Computed values

| formula | space group | system | theory | density of states within about 0.4 eV of the Fermi level [states/eV per atom] |
|---|---|---|---|---|
| Ti6N | P-31m | N-site O, 1 in every 4 substituted | N12 | 1.058 |
| NiAl3 | Pmmm | neutral Al vacancy (next to 10 Al and 2 Ni), 32-atom cell | DFT-PBEsol | 0.397 |
| TiTa2Si2 | P4/mbm | Si-site Sb, 1 in every 12 substituted | v2-sregTM | 0.433 |
| Ni2AuIn2 | P3m1 | Ni-site Ag (next to 6 Au, 2 In and 3 Ni), 1 in every 12 substituted | r2SCAN+SOC | 0.508 |
| MgRuNiGa | Pmmm | - | hybrid DFT (HSE06) | 0.269 |
| Ti2C | I41/amd | Pb substituting for Ti, 1 in 16 | DFT-PBEsol | 0.573 |
| PtPd12In3 | P4/mmm | In-site Ag (site 1 of 2), 1 in every 6 substituted | mBEEF | 0.947 |
| SnTiNb2S8 | - | 2D sheet | DFT (r2SCAN) | 0.367 |